{"compound": "P on Si's site with added H near the interface of nitrided SiO2 on the polar faces of 4H-SiC", "system": "3.3 Å from interface 1 into the 4H-SiC, Si-face (0001) 4H-SiC in contact with nitrided SiO2", "method": "TASK", "remark": "one site in one model; the passivant doesn't stay bonded at the defect; the same calculation in HSE06 missed its lab check", "transition level above valence band of 4H-SiC (+1/0) [eV]": 1.24}